* UAl2 (space group Fd-3m), +2% uniaxial strain along [001]: DFT (r2SCAN) net magnetic moment μ 0.99 Bohr magnetons per atom
* Mn₃Co₄Ge (space group Fmmm, No. 69): BEEF-vdW net magnetic moment μ 1.62 Bohr magnetons per atom
* MnRuNi₂Al₄ (space group P4/mmm, No. 123): HISS net magnetic moment μ 0.38 Bohr magnetons per atom
* SrCrO2 (space group P4/mmm): optB88-vdW (remark: not the ground state) net magnetic moment μ 0.75 Bohr magnetons per atom
* NdCu₂BiO₂Se₂ (space group P4mm, No. 99): DFT-PBEsol net magnetic moment μ 0.38 Bohr magnetons per atom
* V₃S₂Te₄ (space group P3m1, No. 156): rev-vdW-DF2 net magnetic moment μ 0.23 Bohr magnetons per atom
* Mn₁₃Sn₃ (space group Pm3̄m, No. 221): DFT-PBEsol (remark: doubtful) net magnetic moment μ 1.23 Bohr magnetons per atom
* Fe6PtNi (space group Fm-3m), +2.25% biaxial strain in the (110) plane: DFT-PBEsol net magnetic moment μ 2.09 Bohr magnetons per atom
* TiCu₂Pt (space group P4/mmm, No. 123): DFT-PBEsol net magnetic moment μ 0.06 Bohr magnetons per atom
* HFeOSe (space group Pm, No. 6), -3% biaxial strain in the (010) plane, other dimensions held: DFT (r2SCAN) net magnetic moment μ 0.06 Bohr magnetons per atom
* D019 Fe₃Ga (space group P6₃/mmc, No. 194), spins 120° order: DFT-PBEsol net magnetic moment μ 0.00 Bohr magnetons per atom
* SrRuFeO₆ (space group P3̄1c, No. 163), -4.5% biaxial strain in the (0001) plane: M05 (remark: doubtful) net magnetic moment μ 0.00 Bohr magnetons per atom
* FeMnPt4Ni4 (space group P4mm): WC (remark: not the ground state) net magnetic moment μ 1.05 Bohr magnetons per atom
* Fe9Co2Mn (space group P4/mmm): PBEsol+SOC net magnetic moment μ 2.32 Bohr magnetons per atom
* CoInAlSe₄ (space group I4̄, No. 82): CAM-B3LYP net magnetic moment μ 0.43 Bohr magnetons per atom
* barium manganese tungstate (space group I4/mmm, No. 139): DFT-PBEsol (remark: not the ground state) net magnetic moment μ 0.49 Bohr magnetons per atom
* RbLi₂CrO₄ (space group I4̄2m, No. 121), spins alternating (001) planes: vdW-DF-cx net magnetic moment μ 0.00 Bohr magnetons per atom
* Cr₂TiW₂N₅ (space group P3m1, No. 156), +2% biaxial strain in the (0001) plane, other dimensions held: DFT (r2SCAN) net magnetic moment μ 0.27 Bohr magnetons per atom
* Ba₂MnN₃ (space group P1̄, No. 2): BEEF-vdW net magnetic moment μ 0.00 Bohr magnetons per atom
* CuCr₅Se₈ (space group F4̄3m, No. 216), -2.4% biaxial strain in the (001) plane: hybrid DFT (HSE06) net magnetic moment μ 1.07 Bohr magnetons per atom
* UPt₂Sn (space group P6₃/mmc, No. 194), +1.6% biaxial strain in the (0001) plane: DFT (LDA) net magnetic moment μ 0.26 Bohr magnetons per atom
* YNi₂TaO₆ (space group R3, No. 146), on the lattice of ScNi2TaO6: DFT-PBEsol net magnetic moment μ 0.00 Bohr magnetons per atom
* SrFe₂O₆ (space group P3̄1m, No. 162): hybrid DFT (HSE06) (remark: not the ground state) net magnetic moment μ 0.67 Bohr magnetons per atom
* manganese aluminum (space group P4/mmm, No. 123), +3% uniaxial strain along [110], other dimensions held: WC net magnetic moment μ 1.13 Bohr magnetons per atom